First-principles data

## Y2NiAuC in P4/mmm
r2SCAN results
density: 8.117 g/cm³
mean distance to the nearest neighbour: 2.348 Å
lattice constant a: 5.001 Å
lattice constant c: 3.644 Å
mean distance from the Au site to its 8 nearest neighbours: 3.094 Å

## rhombohedral AgAs3 in R-3m
r2SCAN results
density: 7.030 g/cm³
mean distance to the nearest neighbour: 2.683 Å
lattice constant a: 3.731 Å
lattice constant c: 19.55 Å
mean distance from the As site to its 6 nearest neighbours: 2.689 Å